Simulation summary

| crystal | symmetry | case | functional | remark | result |
|---|---|---|---|---|---|
| hydroxylated HfO₂ (monoclinic) (1̄11), 2.3 terminal + 2.3 bridging OH/nm^2 | - | reaction W(CO)6 → W(CO)5* + CO (neutral ligand's displacement), 1.31 nm² surface cell | HSE06-D3(BJ)//r2SCAN+rVV10 | not checked against measurements; a more strongly bound state lies off this path | adsorption energy before reaction (negative if bound) -1.01 eV |
| sinoite (disilicon dinitride oxide) | - | N-on-O antisite complexed with C incorporated on the N sublattice, charge +1, spin 1/2, about C1 symmetry, nucleus: C with 1 N at 1.48 Å and 3 Si at 1.83 to 2.02 Å, part of the defect, 1.48 Å from the atom with the most spin | DD-PBE0 on HSE06 geometries | - | ¹³C Fermi contact term a 6.10 MHz; dipolar part of the ¹³C hyperfine interaction, (A∥ − A_iso)/2 28.2 MHz; integrated spin magnetization in the atom's Voronoi volume 0.277 electrons |
| Zr segregant at the coincidence interface between Rh(111) and β-Si₃N₄(0001) | - | most stable interstitial site, one solute atom per 1.56 nm², matched at 25:3 surface cells, rotated by 30°, Si₃N₄ strained by 2% and 2% | r2SCAN | not checked against measurements; an idealized interface, with no sites tried inside the Si3N4 | ΔE_seg (bulk Rh substitutional reference, negative = exothermic segregation) -1.14 eV |
| amorphous phase of In-Ga-Zn-O with 3:1:1 cation stoichiometry | - | Zn atom (bonded to 4 O; 3.67 Å from the defect) at an O vacancy with one H 3.6 Å away (charge -1; as H on metal; the missing O was bonded to 2 In and 1 Zn; the metals nearest to the vacant site are In at 1.6 Å, In at 2.1 Å, In at 2.2 Å, Zn at 2.6 Å and Zn at 3.1 Å) | LAK on r2SCAN geometries | such values missed their lab check; a learned potential made the glass; it may ionize in a larger cell; metals trap two of the electrons, and in HSE06 such forms are almost never as stable as charge +1 | C_Q(⁶⁷Zn) 19.8 MHz |
| hydroxylated m-ZrO₂(1̄11) slab with 4.5 bridge-bonded OH per nm² of surface | - | surface Zr atom (bonded to 6 O and H; 1.8 Å below the adsorbate-free surface's top heavy atom) beside intact adsorbed SiH2(NEt2)2, at a coverage of 0.75/nm² | PBEsol ΔSCF on r2SCAN+rVV10 geometries | its lab check passed, but had no case like this; its calibration, in a metal, may not carry over; a bond of the surface opens; less sure for a transition metal in a compound | BE(Zr 3d5/2) relative to E_vac of the surface prior to adsorption (single-line experimental calibration) 185.86 eV |
| elemental silicon (Si) | - | vanadium interstitial complexed with Au at a substitutional site, lowest-energy configuration for each charge state | HSE06 | the spin is unsure | hydrostatic strain-induced shift in formation energy for charge state q = 0 at ΔV/V = -1.5% 91 meV; hydrostatic strain-induced shift in formation energy for charge state q = 0 at ΔV/V = +1.5% -89 meV; ΔE_f at -2% biaxial strain in the (001) plane, lowest-energy defect orientation, q = 0 71 meV; ΔE_f at +2% biaxial strain in the (001) plane, lowest-energy defect orientation, q = 0 -208 meV; formation enthalpy change of the defect in charge state 0 with uniaxial loading along [110] to -1% strain, preferred orientation 10 meV; formation enthalpy change of the defect in charge state 0 with uniaxial loading along [110] to +1% strain, preferred orientation -72 meV |
| Ti(C₆H₆)₂ adsorbed on the CH₃-precovered, Si-terminated C54-TiSi₂(111) surface (7.7 CH₃/nm²) | - | surface cell area 1.82 nm² | rev-vdW-DF2 | this method missed its lab check on clean surfaces; the surface itself rearranges; it binds differently on the clean surface | ΔΔE_ads vs. clean surface (positive = weaker binding) 0.53 eV |
| substitutional Cl on an outer-layer S site of a free-standing TiS₃ monolayer | - | - | rev-vdW-DF2 | depends on the cell's size; a carrier spreads over the cell; such values missed their lab check | trap level E_t − E_v (−/0) 0.26 eV; trap depth E_c − E_t (−/0) 0.04 eV; vacuum-aligned ε(0/-1) -5.32 eV |
| HfC | Fm-3m | Os migration by the vacancy mechanism, on Hf's site, paired with a vacancy of Hf | r2SCAN | not checked against measurements | solute–vacancy binding energy (positive = attractive) 1.18 eV |
| hydroxylated α-cristobalite SiO₂(101) with 4.9 single silanols per nm² | - | reaction O-Mn(EtCp)* + HCOOH → O-Mn(O2CH)* + EtCpH (co-reactant's ligand exchange; following O-H* + Mn(EtCp)2 → O-Mn(EtCp)* + EtCpH; the grafted Mn is bonded to one O and one OH of the surface), 1.63 nm² surface cell | r2SCAN+rVV10 | not checked against measurements | adsorption energy before reaction (negative if bound) -1.06 eV; ΔE_rxn from the separated reactants to the separated products -0.42 eV; reaction energy to the adsorbed product state, referenced to the separated reactants, before desorption -1.36 eV; desorption energy of the gaseous product 0.93 eV |
| boron outdiffusion at the rhodium (110) surface | - | 1.6 B/nm², most stable site at 2.15–4.3 Å depth → most stable site at depth ≤ 2.15 Å | BEEF-vdW + harmonic transition-state theory on rescaled rev-vdW-DF2 geometries and vibrations | not checked against measurements | base-10 logarithm of the rate constant in s⁻¹ at 200 °C -5.5; base-10 logarithm of the rate constant in s⁻¹ at 300 °C -2.2; base-10 logarithm of the rate constant in s⁻¹ at 400 °C 0.1 |
| indium gallium oxide (amorphous, 2 In per 1 Ga) | - | O atom (bonded to 4 In; 3.80 Å from the defect) at interstitial H (charge -1; as a hydroxyl; nearest metals Ga at 2.3 Å, In at 2.4 Å, In at 2.5 Å, In at 2.7 Å and In at 2.8 Å) | HSE06 on r2SCAN geometries | such values missed their lab check; a learned potential made the glass; it may ionize in a larger cell; metals trap two of the electrons, and in HSE06 such forms are almost never as stable as charge +1 | oxygen-17 quadrupolar coupling C_Q -1.48 MHz |
| V2N | P-31m | dissolved Ag, rich limits set by the pure elements or spontaneous vacancies, ignoring other compounds | r2SCAN | this method missed its lab check | equilibrium E_a for V-vacancy-assisted diffusion from the ground-state site, V-rich 5.07 eV; equilibrium E_a for V-vacancy-assisted diffusion from the ground-state site, N-rich 3.42 eV |
| reaction Ni(CH2CHCH2)(Cp)* → Ni(CH2CHCH)(Cp)* + H* on Si-terminated NiSi2(111) precovered with 5.2 I per nm² | - | surface cell area 1.15 nm² | r2SCAN+rVV10//rev-vdW-DF2 | the same calculation in rev-vdW-DF2 missed its lab check on clean surfaces' barriers; the barrier may be too high, as the path starts above the reactants' lowest state; the barrier may be too low, as DFT didn't follow the whole path; it binds differently on the clean surface | coverage-induced shift of the transition-state energy from its clean-surface value, both relative to the gas phase 0.23 eV |
| wurtzite GaN with Li on 4.17% of the cation sites and Ti on 8.33% of the cation sites | - | stress-free, one quasi-random Ga42Ti4Li2N48 cell, uniform polarization reversal through the layered hexagonal structure | PBEsol | the same calculation in r2SCAN+rVV10 missed its lab check; real films switch at far lower fields | homogeneous-switching coercive field from the path's steepest slope, forward 32.9 MV/cm; intrinsic coercive field from the maximum slope of the switching path, backward 32.3 MV/cm |
| indium zinc oxide (amorphous, 1 In per 5 Zn) | - | O atom (bonded to 1 In and 3 Zn; 2.73 Å from the defect) (the higher in coupling of 2 such) at interstitial H (charge -1; as H on metal; nearest metals Zn at 1.6 Å, Zn at 1.9 Å, Zn at 2.1 Å, Zn at 3.0 Å and Zn at 3.1 Å) | LAK on r2SCAN geometries | such values missed their lab check; a learned potential made the glass; usually not the lowest form at this charge | oxygen-17 quadrupolar coupling C_Q 3.00 MHz |
| splitting of surface-bound SiCl₄ into surface-bound SiCl₃ and Cl on the Ni/Si-terminated (111) face of NiSi already carrying 2.6 PF₃ adsorbates per square nanometer | - | surface cell area 1.16 nm² | RPBE//rev-vdW-DF2 | the reactant is unbound in this method, so this means little | forward activation barrier from the adsorbed reactant 1.53 eV |
| amorphous Si₃N₄ with areal densities of 4.3 × 10¹⁴ NH₂/cm² and 4.3 × 10¹⁴ NH/cm² | - | C atom (in a molecule with no bond to the surface; bonded to 3 F and C; one of 2 alike) of intact adsorbed hexafluoroacetylacetone (enol), at a coverage of 0.86/nm² | HSE06 ΔSCF on r2SCAN+rVV10 geometries | its lab check passed, but had no case like this; one small patch, and a learned potential made the glass; the surface is metastable, as it has a lower form; at best metastable, as a reacted form is lower; less sure, as electrons probably drifted into a level that the hole pulls down | BE(C 1s) relative to E_vac of the surface prior to adsorption (single-line experimental calibration) 297.36 eV |
| orthorhombic Hf0.5Zr0.5O2(100) on amorphous SiO2 | - | O vacancy with added F (charge 0; spin moment 1 μB; 0.7 Å into the orthorhombic Hf0.5Zr0.5O2 from the interface; nearest its centre are F at 0.0 Å, Hf at 2.1 Å and Zr at 2.1 Å) in a stack | PBEsol on HSE06 geometries | atoms' shifts narrowly missed their lab check; one small model of the interface; the alloy is an ordered stand-in | initial-state contribution to the defect-induced Hf 4f binding-energy shift of an atom 2.1 Å from the defect's center 0.51 eV; initial-state contribution to the defect-induced Zr 3d binding-energy shift of an atom 2.1 Å from the defect's center 0.03 eV; initial-state contribution to the defect-induced O 1s binding-energy shift of an atom 2.5 Å from the defect's center 0.20 eV; initial-state contribution to the defect-induced O 1s binding-energy shift of an atom 2.6 Å from the defect's center 0.11 eV; initial-state ΔBE(O 1s) due to the defect (avg. of 2 atoms, 2.7 Å from defect center) 0.12 eV; initial-state contribution to the defect-induced O 1s binding-energy shift of an atom 2.8 Å from the defect's center 0.26 eV |
| cubic Y2O3 | Ia-3 | N on O's site next to Si on Y's site, charge -1, spin 1/2, on the Y site with 6 O at a mean 2.28 Å, about C1 symmetry, nucleus: N with 1 Si at 1.74 Å and 3 Y at 2.41 to 2.47 Å, part of the defect, 4.38 Å from the atom with the most spin | r2SCAN on HSE06 geometries | this charge is never the stable one; in a test radical the isotropic part was over 25% off the all-electron value | isotropic hyperfine parameter A_iso of ¹⁴N 1.11 MHz; axial part b of the ¹⁴N hyperfine interaction (A∥ = a_iso + 2b) 0.09 MHz |
| magnesium aluminium oxide spinel | - | Ir incorporated on the Al sublattice | DD-RSH-CAM | this charge state isn't settled | nearest-neighbour Ir–O distance, charge state +4 1.89 Å; off-center displacement of Ir (charge state +4) 0.00 Å; nearest-neighbour Ir–O distance, charge state +3 1.89 Å; off-center displacement of Ir (charge state +3) 0.00 Å; nearest-neighbour Ir–O distance, charge state +2 1.89 Å; off-center displacement of Ir (charge state +2) 0.00 Å |
| gas-phase dissociation LaCl2(NHtBu) → LaCl(NHtBu) + Cl | - | - | r2SCAN-D4//ωB97X-D3(BJ) | not checked against measurements | 0 K bond dissociation energy 5.28 eV |
| zirconium trialuminide (Al₃Zr) | I4/mmm | Zr vacancy complexed with a C interstitial, Al3Zr-type structure | r2SCAN | not checked against measurements | defect formation energy relative to the lowest-energy C site at the Al-rich limit where a native defect becomes spontaneous 0.00 eV; defect formation energy relative to the lowest-energy C site at the Zr-rich limit where a native defect becomes spontaneous 2.70 eV; ΔE_f relative to the most stable C site (midpoint chemical potentials) 1.30 eV |
| ZrSiO4 | I41/amd | P on Si's site, charge -1, atom: O with 1 P at 1.56 Å and 2 Zr at 2.22 to 2.26 Å, 1.6 Å from the defect | r2SCAN ΔSCF | such values missed their lab check | O 1s core-level binding energy shift from the defect-free crystal 0.27 eV; O 1s initial-state CLS vs. defect-free bulk 0.38 eV; core-hole screening component of the oxygen 1s XPS chemical shift vs. the defect-free crystal -0.11 eV |